Ru (0001), bare, reaction Ru(dmpd)2 → C14H21Ru* + H* (by C-H scission; Ru(dmpd)2 = bis(2,4-dimethylpentadienyl)ruthenium) at a full inhibitor layer of aniline (bound by aniline → C6H6N* + ½ H2; 1.9 per nm²), less one molecule per cell,, 1.57 nm² cell, gas at 10 Pa / transition-state theory on rev-vdW-DF2//r2SCAN+rVV10 (remark: not checked against measurements; with estimated vibrations) / kB T² d ln k/dT for the reaction from the adsorbed state at 250 °C: 0.03 eV / log10 of the rate constant from the adsorbed state in s⁻¹ at 250 °C: 12.8 / log kb (base 10, backward reaction, s⁻¹) at 250 °C: 6.1 / log10 of the reaction probability per surface collision at 250 °C: 0.0